DFT results

rhombohedral Y3C in R-3m / r2SCAN / magnetic polarization J 0.11 T / spin polarisation P(E_F) 64 %
monoclinic Ga4O3(BO3)2 in C2/m / r²SCAN + spin-orbit coupling / valence-band spin splitting 0.00 meV / k-linear spin-splitting coefficient of the valence band 0.00 eV Å / conduction band spin-splitting energy 0.00 meV / conduction-band spin-splitting coefficient α 0.00 eV Å
SrLaAgS3 in C2/m / r²SCAN+rVV10 / hole effective mass along [010] 0.36 m_0 / hole effective mass along the c axis 0.68 m_0
cubic MgPdCuAg in F-43m / r2SCAN / plasma frequency 8.10 eV / RMS Fermi velocity 10.9 ×10⁵ m/s / ρλ 8.27 ×10⁻¹⁶ Ω m²